At the r²SCAN level, a CsCl-type RuAl bicrystal misoriented by 35.4° with Ru-for-Al substitution at its asymmetric Σ27 (1 -4 1)/(-11 -4 5) boundary (antisite coverage 7.06 atoms/nm², most stable arrangement identified) (remark: not checked against measurements) shows a total segregation energy divided by the number of antisite atoms (from substitutional sites in bulk RuAl, negative if bound) of -0.47 eV.